First-principles data

Calculations on a single H2O inserted into amorphous In-Ga-Zn oxide (10:1:1 cation ratio) as an intact molecule or an OH pair with DD-PBE0 (remark: a learned potential made the glass; not checked against measurements, and a related check on crystals missed) yield a standard deviation over sites beside voids of the energy as two hydroxyls less that as the whole molecule of 0.37 eV.

Calculations on a single H2O inserted into amorphous In-Ga-Zn oxide (1:1:4 cation ratio) as an intact molecule or an OH pair with DD-PBE0 (remark: a learned potential made the glass; not checked against measurements, and a related check on crystals missed) yield a standard deviation over sites beside voids of the energy as two hydroxyls less that as the whole molecule of 0.63 eV.